First-principles data

r2SCAN+rVV10 shifted to the HSE06 gap predicts that Tl4O3 (P21/m) has a calculated onset–gap separation (E_onset − E_gap) of 0.77 eV, an E_onset (direct absorption, α = 10/μm) of 2.33 eV, an absorption coefficient at 589 nm from direct transitions of 3.1 per μm and a maximum theoretical PV efficiency for a 0.5-micrometer-thick absorber (direct absorption only) of 16.1 %. r2SCAN+U+rVV10 shifted to the HSE06 gap gives Rb2WSCl5 (I4mm) a calculated onset–gap separation (E_onset − E_gap) of 0.37 eV, an E_onset (direct absorption, α = 10/μm) of 2.89 eV, an absorption coefficient at 589 nm from direct transitions of 0.00 per μm and a maximum theoretical PV efficiency for a 0.5-micrometer-thick absorber (direct absorption only) of 12.5 %.